adsorbate-free Cu (111) facet, surface Cu atom (bonded to 9 Cu, and to Al of the adsorbate; level with the adsorbate-free surface's top heavy atom; one of 2 alike) beside intact adsorbed AlEt3, coverage 1.14 per nm² by RPBE ΔSCF on r2SCAN+rVV10 geometries (remark: its lab check passed, but had no case like this) → core-level Cu 2p3/2 binding energy (from the Fermi level, calibrated to one measured line) 932.75 eV, core-level Cu 2p3/2 binding-energy shift (relative to the substrate's own line) -0.06 eV